rev-vdW-DF2//r2SCAN+rVV10 run on α-cristobalite SiO2(101) with 4.9 Q3 silanols (single Si-OH) per nm², reaction O-H* + SiMe(OMe)3 → O-SiMe(OMe)2* + MeOH (first ligand exchange), in-plane supercell area 1.63 nm² (remark: r2SCAN+rVV10 missed its lab check on barriers; a higher saddle may lie on the way) finished: activation energy with respect to the adsorbed reactant = 1.11 eV, apparent barrier referenced to separated reactants = 0.14 eV, reverse activation barrier measured from the adsorbed final state = 1.09 eV
HSE06-D3(BJ)//r2SCAN+rVV10 with a ωB97M-V cluster correction run on (2×1) Si(100) with one chlorine atom chemisorbed on each atom of the surface dimers, etch step (*Si)2SiCl2 + HF(g) → (*Si)SiCl2F + *SiH (HF breaking the Si-Si back bond; once the site has reacted with 1 Cl2), A_cell = 1.18 nm² (remark: r2SCAN+rVV10 missed its lab check on barriers; includes the strain of a crowded layer) finished: reaction barrier measured from the adsorbed initial state = 1.29 eV, ΔE‡ measured from the separated reactants = 1.14 eV, reverse activation energy = 3.01 eV, overall energy barrier (largest rise from any state to a later one) = 1.29 eV